According to r²SCAN+rVV10, tricarbonyl(2,3-dimethylbutadiene)ruthenium adsorbed on a full inhibitor layer of butanal (bound by butanal → C4H7O* + ½ H2; 3.8 per nm²), less one molecule per cell, on bare Ru(0001) (1.57 nm² cell) (remark: it binds more strongly between the inhibitors) has a shortest O–Ru distance between the molecule and the surface (O in the molecule, Ru in the surface) of 2.14 Å, a shortest C–Ru distance between the molecule and the surface (C in the molecule, Ru in the surface) of 1.99 Å, a height of the precursor Ru atom above the topmost heavy atom of the undisturbed layer of -1.8 Å and a Q_Bader(adsorbate) of -1.02 e.